DFT results

PET-OMat-S (machine-learned potential) gives AgAuNiRhMg4 [R-3m] (superlattice, 2/2 stacking) an elastic tensor component C44 of 21.92 GPa, a Voigt-Reuss-Hill Poisson ratio ν_VRH of 0.379, a v_L (polycrystal) of 4.005 km/s, a polycrystalline transverse sound velocity of 1.769 km/s and an elastic Debye temperature θ_D of 234.1 K.